Ti3Si (space group P42/n) (wavelength: 633, thickness: 10) was studied in PBEsol, for the best-conducting or the mean polarisation (remark: above a zero of ε1 at 1.13 eV that is too damped to count), where its lowest plasmon resonance energy (max-conductivity or avg. polarization) equals 17.27 eV.
SnV4O12 (space group P-1, triclinic) was studied in DFT (r2SCAN), where its formation enthalpy equals -2.3 eV per atom.